Simulation summary

We ran r2SCAN on HSE06 geometries on Zn_Hf in ordered Hf0.5Zr0.5O2 (Pc, no. 7) (polar orthorhombic phase, Hf and Zr in alternate (001) planes, charge -1, spin 1/2, about C1 symmetry, nucleus: Zn with 6 O at 2.09 to 2.26 Å, part of the defect, 2.09 Å from the atom with the most spin) (remark: this charge is never the stable one; the isotropic part lacks core polarization) and found that its isotropic part of the zinc-67 hyperfine coupling is -16.4 MHz and its ⁶⁷Zn anisotropic hyperfine constant b (A∥ = a + 2b) is 0.94 MHz.

We ran DD-PBE0 on HSE06 geometries on N on O's site next to S on O's site in wurtzite ZnO (P63mc) (charge +2, spin 1/2, about C1 symmetry, nucleus: Zn with 3 O at 1.91 to 1.95 Å and 1 S at 2.38 Å, 3.3 Å from the atom with the most spin) (remark: the isotropic part lacks core polarization) and found that its isotropic part of the zinc-67 hyperfine coupling is -5.66 MHz and its ⁶⁷Zn anisotropic hyperfine constant b (A∥ = a + 2b) is 2.63 MHz.